Calculated properties

LiTa3N4 (space group Pm-3m, cubic) by r2SCAN → density 12.51 g/cm³, energy relative to competing phases 156 meV per atom, crystal binding energy relative to isolated atoms 6.80 eV atom⁻¹, density of states at the Fermi energy 0.26 per eV per atom
SbO(AsO4) (space group C2/c, monoclinic) by r2SCAN → theoretical band gap 2.87 eV
Hg3S2F2 (space group I2_13, cubic) by HSE06 → theoretical band gap 3.25 eV
CsZr2Sn2Te2 (space group I4/mmm, tetragonal) by r2SCAN → density 6.51 g/cm³, energy relative to competing phases 104 meV per atom, crystal binding energy relative to isolated atoms 4.10 eV atom⁻¹, density of states at the Fermi energy 0.43 per eV per atom
O3-NaScO2 (space group R-3m) by r2SCAN, Reuss's bound at 300 K → BR (300 K, r2SCAN) 103.9 GPa
GdNiBC (space group P4/nmm, tetragonal) by r2SCAN (remark: the magnetic order is undecided) → magnetic moment per atom 1.76 μB/atom
BaAl2Sn2 (space group I4/mmm, tetragonal) by r2SCAN → density 4.98 g/cm³, energy relative to competing phases 81 meV per atom, crystal binding energy relative to isolated atoms 3.48 eV atom⁻¹, density of states at the Fermi energy 0.30 per eV per atom
Te–Ga pair in 2 µm thick Si doped to 1 × 10¹⁵ cm⁻³ by PBE plus HSE06's difference at one k-point, with HSE06 band edges → energy of the first level measured from the valence-band edge 1.00 eV, trap depth Ec − Et of the last level 0.154 eV